r2SCAN predicts that Ti₄WAu₃ in P4/mmm, tetragonal has a N_3d(EF) of Ti in states/(eV·Ti atom) of 1.17, a N_5d(EF) of W in states/(eV·W atom) of 0.58 and a N_5d(EF) of Au in states/(eV·Au atom) of 0.15.
r2SCAN+U+rVV10 gives InCrBr₂Cl in P4/mmm, tetragonal a saturation magnetisation μ_0M_s of 0.35 T and a Fermi-level spin polarization of 100 %.
HSE06 predicts that CaPb₂UO₆ in P2₁/c, monoclinic has a calculated band-gap energy of 3.29 eV.
r2SCAN gives Ba₂Pd₄AgGe₃ in P4̄m2, tetragonal a L* of 77, a color coordinate a* of 4, a CIELAB yellow-blue coordinate b* of 17 and a C* of 17.
r2SCAN+U gives CoPtIrO₆ in P3̄1c, trigonal a N_3d(EF) of Co in states/(eV·Co atom) of 0.059, a N_5d(EF) of Pt in states/(eV·Pt atom) of 0.24, a N_5d(EF) of Ir in states/(eV·Ir atom) of 0.22 and a N_2p(EF) of O in states/(eV·O atom) of 0.14.
r2SCAN+rVV10 predicts that CsRb2NpCl8 in P2/m has an abs(m_spin) on Np (SOC) of 2.46 μ_B, an abs(m_spin) on Cl (SOC) of 0.02 μ_B and a net spin magnetisation including spin-orbit coupling of 2.53 μB per formula unit.
r2SCAN predicts that NaGeNbO₅ in P2₁/c, monoclinic has a ΔE_hull of 0.0 meV/atom, a cohesive energy of 5.60 eV per atom and a calculated density of 4.33 g/cm^3.
r2SCAN gives Sc₂Rh₅B₂Sb in P4/mbm, tetragonal a L* of 75, a color coordinate a* of -1, a CIELAB yellow-blue coordinate b* of 2 and a C* of 2.